First-principles data

Calculations on intermetallic CaZnAgGa (F-43m) (on the lattice of CaMgAgGa) with DFT (r2SCAN) yield a N(E) within ~0.2 eV of E_F of 0.415 states/eV per atom, a mean carrier speed at the Fermi energy of 7.830 10⁵ m/s, a ħω_p (directional average) of 5.702 eV and an orientation-averaged ρλ product of 13.07 10⁻¹⁶ Ω m². Calculations on ZnNbF6 (zinc niobium fluoride) (P312) with MACE-MPA-0 (machine-learned potential) yield an average volume per atom of 14.2 Å³ per atom. Calculations on Sr2AlSbO6 (I4/m) with SCAN0 yield an average volume per atom of 11.5 Å³ per atom. Calculations on Cd3MgS3Te (R3m) with DFT (r2SCAN) yield a calculated bandgap energy of 1.53 eV.